crystal & symmetry & method & mean bond length at the As site for 2-fold coordination [Å] & mean bond length at the P site for 2-fold coordination [Å] \\
\hline
Ca4As7P & Cm & r2SCAN meta-GGA & 2.493 & 2.417 \\